{"formula": "Ga2Si2O7", "sg": "C2/m", "xc": "HSE", "minimum distance between any two atoms [Å]": 1.588}
{"formula": "MgAg8In2", "sg": "C2/m", "xc": "r²SCAN", "minimum distance between any two atoms [Å]": 2.875}
{"formula": "Ag8Sn3", "sg": "C2/m", "xc": "r²SCAN", "minimum distance between any two atoms [Å]": 2.908}
{"formula": "Cu2CdSiSSe3", "sg": "Cm", "xc": "HSE", "minimum distance between any two atoms [Å]": 2.148}
{"formula": "Y6CSe5", "sg": "C2/m", "xc": "r²SCAN", "minimum distance between any two atoms [Å]": 2.526}
{"formula": "monoclinic BaTeSe2", "sg": "No. 15", "xc": "GGA-PBEsol", "minimum distance between any two atoms [Å]": 2.615}
{"formula": "V7Mo2", "sg": "C2/m", "xc": "r²SCAN", "minimum distance between any two atoms [Å]": 2.570}
{"formula": "CaGeO3", "sg": "C2/c", "xc": "HSE", "minimum distance between any two atoms [Å]": 1.703}